First-principles data

Compound  Space group  Case  Functional  Remark  Result
free-standing InSe monolayer with As at the Se site  -  -  r2SCAN+rVV10  a lower bound, as the guest's own compounds aren't counted; not checked against measurements  formation energy when neutral (In-rich, with As from solid As) 0.71 eV; formation energy when neutral (Se-rich, with As from solid As) 1.90 eV
cubic table salt  No. 225  decohesion between adjacent (111) planes, complementary Na- and Cl-terminated surfaces, initial interplanar distance 1.62 Å at the cleavage plane  r²SCAN  -  density of broken bonds 22.1 per nm²; longitudinal elastic stiffness along the plane's normal 48 GPa
zincblende gallium(III) phosphide  No. 216  substitutional Sb impurity at the Ga site (Sb_Ga)  r2SCAN with HSE06 band edges  -  transition level above valence band (+2/+1) 0.92 eV; transition level below conduction band (+2/+1) 1.34 eV; transition level above valence band (+1/0) 1.36 eV; transition level below conduction band (+1/0) 0.90 eV; transition level above valence band (0/-1) 2.14 eV; transition level below conduction band (0/-1) 0.12 eV
amorphous Ta2O5 with 4.7 OH/nm²  -  reaction Ru(acac)3 → Ru(acac)2* + acac* (Ru(acac)3 = tris(acetylacetonato)ruthenium), in-plane cell area 1.27 nm², pressure of the gas 10 Pa  transition-state theory on HSE06-D3(BJ)//r2SCAN+rVV10  r2SCAN+rVV10 missed its lab check on sticking probabilities; a lower path may exist; crowded by its periodic images; one patch of a glass that a learned potential made; other bonds change too; the product can fall back, so it assumes a further step that takes 1 s; the saddle may be that of another motion; the slab has a lower form; with estimated vibrations  log10 of the net rate per site in s⁻¹, ignoring competing reactions (150 °C) -20.3; log10 of the net rate per site in s⁻¹, ignoring competing reactions (250 °C) -16.3; log10 of the net rate per site in s⁻¹, ignoring competing reactions (350 °C) -15.0; log10 of the net rate per site in s⁻¹, ignoring competing reactions (450 °C) -15.3
bare C54-TiSi2(001) slab  -  tricarbonyl(2,3-dimethylbutadiene)ruthenium adsorbed, A = 1.57 nm² per cell  r2SCAN+rVV10  the slab has a lower form  shortest distance from the molecule's O to the surface's Ti 1.90 Å; shortest distance from the molecule's C to the surface's Si 1.90 Å; shortest distance from the molecule's Ru to the surface's Si 2.44 Å; elongation of the molecule's most stretched C-O bond on adsorption 20 %; net Bader charge of the adsorbed molecule -3.52 e
non-crystalline InGaZnO4 formed by cooling at 3 kelvin per picosecond  -  In atom (neighbours O at 2.05, 2.10, 2.12, 2.15 and 2.25 Å; nearest metal Ga at 3.02 Å; 2.12 Å from the defect) at an O vacancy (charge +2; the missing O was bonded to 1 In, 1 Ga and 2 Zn; nearest metals Ga at 1.9 Å, In at 2.1 Å, Zn at 2.5 Å, Zn at 2.5 Å and In at 3.7 Å)  r²SCAN  not checked against measurements; a learned potential made the glass; without the cell's charged background, about 0.2 eV higher per unit of positive charge; with the core hole its sign may differ  initial-state In 1s binding-energy shift (relative to its element's mean in the defect-free film) 0.26 eV; initial-state In 1s binding-energy shift (relative to the same atom without the defect) 0.66 eV
freestanding HfO2 membrane with (011) faces and 8 cation layers, derived from the polar oIII polymorph (Pca2_1)  -  top and bottom surfaces each losing 1 O per 37 Å² cell and gaining 2 Cl per O lost, polar direction c  r2SCAN+rVV10  the same calculation in HSE06 missed its lab check; it may have no barrier to the lower form; only metastable; the k-mesh can miss a band edge  ionisation energy (from the bulk band edge, polarization's positive face) 8.05 eV; ionisation energy (from the bulk band edge, polarization's negative face) 9.44 eV
the reaction CH2CH(CH)O* → CH2CH(C)O* + H* on Mo(321)  -  -  harmonic transition-state theory on rev-vdW-DF2  this method missed its lab check on barriers  log10 of the forward rate constant in s⁻¹ (200 °C) 11.2; log10 of the forward rate constant in s⁻¹ (300 °C) 11.6; log10 of the forward rate constant in s⁻¹ (400 °C) 11.9; log10 of the backward rate constant in s⁻¹ (300 °C, per site at unit coverages) 4.3
adsorbed gold cluster of 4 atoms on clean ZrN(100)  -  unreacted with the surface  r2SCAN+rVV10  this method missed its lab check; the program warned about an electronic state  energy of the heaped or upright form less the flat-lying form 0.99 eV
Cl at the (10-12)[1-210] symmetric tilt grain boundary in hcp Ru  -  occupying Ru lattice sites, 2.92 solutes per nm²  LAK + Landauer transport  the same calculation in r2SCAN missed its lab check on pure metals' clean boundaries; may not be converged  specific resistance added to the clean boundary's 0.119 fΩ m²; specific resistance 0.669 fΩ m²; mean electron reflection probability 53.8 %; Landauer conductance per area 0.8050 ×10¹⁵ S/m²
TiO2 in the rutile structure with Ga on 2 of the Ti sites and 1 O site left vacant in 8 formula units  -  most energetically favorable configuration examined, (101) film epitaxially constrained to the IrO2 lattice, symmetry P1  r2SCAN+rVV10  not checked against measurements; for one orientation of the dopants  strain energy relative to the stress-free cell 7.5 meV per formula unit; mean in-plane stress (positive if tensile) -2.8 GPa; strain imposed on the film's plane through the basal lattice constant (positive if tensile) -2.33 %; strain imposed on the film's plane through lattice constant c (positive if tensile) 6.29 %
adsorbed Ta(NH3)Cl species on the N-terminated (10-11) facet of ε-phase TaN  -  -  optB88-vdW//rev-vdW-DF2  the same calculation in rev-vdW-DF2 missed its lab check; some starts fell apart, so it may be short-lived  formation energy (against Ta(s), HCl(g), NH3(g) and H2(g)) -2.82 eV
N2O/Rh(111)  -  -  r2SCAN+rVV10//rev-vdW-DF2  the same calculation in rev-vdW-DF2 missed its lab check; the slab's lower magnetic state isn't used  adsorption energy (negative if bound) -0.79 eV; formation energy (against NH3(g), H2O(g) and H2(g)) 4.09 eV
A-lanthana  -  substitutional Mo impurity at the La site (Mo_La)  DD-RSH-CAM  -  zero phonon line (electron capture at charge +3) 3.43 eV; relaxation energy (electron capture at charge +3) 1.27 eV; mean phonon energy (electron capture at charge +3) 85 meV; lower bound on the Huang Rhys factor (electron capture at charge +3) 15.0; classical barrier to nonradiative capture (electron capture at charge +3) 0.91 eV; emission peak if radiative (electron capture at charge +3) 2.15 eV
gas-phase ion-pair formation e⁻ + ZnF(acac) → Zn(acac)⁺ + F⁻ + e⁻  -  acac: acetylacetonato  ωB97M-V//ωB97X-D3(BJ)  not checked against measurements  thermochemical threshold energy at 0 K 8.76 eV
wurtzite aluminum nitride  -  substitutional O impurity at the N site (O_N), defects of charge +1 at 1×10²⁰ cm⁻³, no scattering by free electrons or holes, mean over crystal directions  PBEsol (partly with r2SCAN force constants) + T-matrix and Boltzmann transport  the same calculation in r2SCAN missed its lab check on dopants that give free carriers; the defect's scattering is probably a little low  lattice thermal conductivity at 200 K 515 W/(m K); lattice thermal conductivity at 400 K 184 W/(m K); lattice thermal conductivity at 600 K 112 W/(m K)
hexagonal vanadium disilicide  No. 180  vanadium vacancy (Vac_V)  PBEsol + dilute-defect thermodynamics with r2SCAN vibrations  the same calculation in r2SCAN missed its lab check on diffusion in compounds  log10 of the equilibrium concentration per lattice site at 400 °C (stoichiometric crystal) -14.7; log10 of the equilibrium concentration per lattice site at 400 °C (0.2 at.% excess Si) -2.6; log10 of the equilibrium concentration per lattice site at 400 °C (0.2 at.% excess V) -22.8
a 4-atom Ir cluster on monolayer MoS2  -  unreacted with the surface  rev-vdW-DF2  the same calculation in r2SCAN+rVV10 missed its lab check  energy of the heaped or upright form less the flat-lying form -0.65 eV
adsorbed Ni(C2H4)Cl on Al/Ni-terminated NiAl(110)  -  -  rev-vdW-DF2  -  net Bader charge on the adsorbate -0.91 e; work function change on adsorption (one adsorbate per 0.94 nm²) -0.22 eV; highest harmonic wavenumber of the adsorbate 3107 cm-1
model of the nitrided Si(001)–SiO2 interface  -  added F atom (bonded to 1 Si at 1.62 Å; 1.0 Å into the Si from the interface) at a regular Si-Si bond with added F (charge -1; 1.2 Å into the Si from the interface) in a stack  HSE06 ΔSCF  atoms' shifts narrowly missed their lab check; one small model of the interface; atoms move off their sites  core-level F 1s binding energy (from the valence band maximum of Si, calibrated to one measured line) 684.50 eV
Cl on O's site in a stack of amorphous HfO2 between TiN(001) electrodes with 5.2 more O per nm²  -  2.3 Å from the electrode's outer plane at interface 1, at a site bonded to 1 Hf + 1 Ti, 8.6×10¹³ per cm²  HSE  one site in one model; only its sign was checked against measurements  shift of the electron barrier (positive if the effective work function rises) -0.05 eV
α-cristobalite SiO2(101) with 4.9 Si-H per nm²  -  recoil ejection of SiH from the surface, COM kick to SiH along the outward normal, 3 Si-O bonds to slab, group's Si at depth 1.35 Å from topmost atom, A_cell = 1.63 nm², T = 0 K  r2SCAN molecular dynamics  not checked against measurements  outward kinetic energy left to the SiH once it has escaped (estimated after a recoil of 23.13 eV) 0.98 eV
a shorted capacitor of tetragonal (P4mm) PbTiO3 (001) between Rh-ended RhAl(001) electrodes  -  17 cation planes thick, ending in PbO, CsCl-type RhAl strained to fit the film, abrupt single-domain model  PBEsol with a finer k-mesh on r2SCAN+rVV10 geometries  the same calculation in HSE06 missed its lab check; the electrode is strained by up to 7.8%  electron barrier (interface that the polarization points away from) 0.75 eV; electron barrier (interface that the polarization points toward) 0.49 eV; hole barrier (interface that the polarization points away from) 0.95 eV; hole barrier (interface that the polarization points toward) 1.20 eV
orthorhombic nickel monosilicide  No. 62  substitutional Al impurity at the Ni site (Al_Ni)  r²SCAN  not checked against measurements  solution energy (against bulk Al and bulk Ni) 2.26 eV